Crystal & Space group & Method & Result \\
\hline
C$_4$H$_{18}$N$_2$O$_9$P$_2$Zn & #2 & r²SCAN+rVV10 & B$_0$ 28 GPa \\
Y2Pd3CuAl4 & P-4m2 & DFT (r2SCAN) & electric field gradient V$_{zz}$ at Y 3.49 ×10²¹ V/m²; yttrium electric field gradient (EFG) asymmetry parameter 0.14; electric field gradient V$_{zz}$ at Cu 0.72 ×10²¹ V/m²; copper electric field gradient (EFG) asymmetry parameter 0.00; Cu quadrupolar coupling magnitude 3.81 MHz; highest nuclear quadrupole resonance frequency of copper 1.90 MHz \\